PBE force theorem, Monte Carlo run on Co5H (P-1, No. 2), transition: Curie finished: T_C (magnetic force theorem) = 1271 K
the learned potential PET-MAD, at its own relaxed structure and not DFT's run on SnAg2Li2 (R-3m, No. 166) finished: equilibrium volume predicted by a machine-learned interatomic potential = 17.59 Å³ per atom, formation energy from a machine learning potential at its own optimized geometries = -0.268 eV atom⁻¹, ML-potential decomposition energy (negative if stable, all structures relaxed with the same potential) = 36 meV atom⁻¹
DFT (r2SCAN) run on Cu2Be (Pnma), no spin finished: theoretical density = 7.37 g cm⁻³, E_coh = 3.92 eV atom⁻¹, N(E_F) = 0.25 per eV per atom
DFT (r2SCAN) run on HfAgRbF6 (Cmcm, No. 63) finished: formation energy per atom = -3.21 eV atom⁻¹
hybrid DFT (HSE06) run on SnCsH3 (R3m, No. 160) finished: computed minimum vertical gap between the valence and conduction bands = 2.22 eV
r2SCAN+rVV10 run on Ti5K2O8N2 (C2/m, No. 12) finished: volume per atom = 12.2 Å³ per atom
r2SCAN+U run on FeCuF6 (P-31c, No. 163) finished: formation energy per atom = -2.15 eV atom⁻¹
DFT (r2SCAN) run on 2H-NbLiS2 finished: total magnetic moment per atom = 0.00 Bohr magnetons per atom